DFT results

[r²SCAN] BaIr2Sn2 (Cmme), Ni substituting for Ir (4-fold site), 1 in 12: substitutional energy = 0.45 eV
[EV93] MgO6Zn5 (#12) (remark: doubtful): directional harmonic mean hole mass ⟨1/mh*⟩⁻¹ = 0.859 m₀
[HSE] ClH2Y (11-20) surface (#191), 3.8 Å slab: ionization potential (IP) = 6.85 eV
[HSE] Nb4W3Mo4 (C2/m) (remark: doubtful: it includes the strain energy of another functional's geometry): enthalpy of formation = -0.08 eV/atom
[Stillinger-Weber (force field)] Cd4HgS4Se (Imm2), (100) surface, 8.3 Å film: surface formation energy = 0.83 J/m2
[GGA-PBEsol] V7W6 (10-11) surface (#166), 4.2 Å slab: vacuum work function = 4.39 eV
[rMS-RPBEl] As4GaIn7P4 (#25), neutral interstitial oxygen, supercell of 32 atoms: calculated largest energy gap near the Fermi level = 0.466 eV, calculated E_gap (HOMO-LUMO) = 0.466 eV
[PET-OMat-S (machine-learned potential)] InLa3Sn3 (#12) (remark: without LO-TO splitting): highest phonon wavenumber at q = 0 (without LO–TO splitting) = 142 cm-1